Simulation summary

Compound & Space group & System & Theory & Remark & net spin within the atom's Voronoi cell [electrons] \\
\hline
monoclinic HfO2 & P21/c & C_O-Zr_Hf, charge -1, spin 1/2, on the O site with 4 Hf at a mean 2.20 Å, about C1 symmetry, nucleus: Hf with 6 O at 2.08 to 2.24 Å and 1 C at 2.21 Å, 2.21 Å from the atom with the most spin & DD-PBE0 on HSE06 geometries & this charge is never the stable one & -0.002 \\